Computed values

With PBEsol ΔSCF on r2SCAN+rVV10 geometries, we obtain for a surface Co atom (bonded to 9 Co, and to 2 F of the adsorbate; 0.1 Å above the adsorbate-free surface's top heavy atom) beside reacted ClF3 (split into Cl (on Co) and 3 × F (on Co)) on bare Co(0001) slab (coverage 1.19 per nm²) (remark: its lab check passed, but had no case like this; other products may be lower; about the mean of a spin-split line) a XPS chemical shift of Co 2p3/2 from the substrate component of -0.15 eV.
Calculations on a surface Co atom (bonded to 7 Si, and to Ti of the adsorbate; 0.5 Å below the adsorbate-free surface's top heavy atom) beside intact adsorbed TiF4 on clean Si-Co-Si trilayer-terminated CoSi2(111) (coverage 0.91 per nm²) with PBEsol ΔSCF on r2SCAN+rVV10 geometries (remark: its lab check passed, but had no case like this) yield a XPS chemical shift of Co 2p3/2 from the substrate component of 0.19 eV.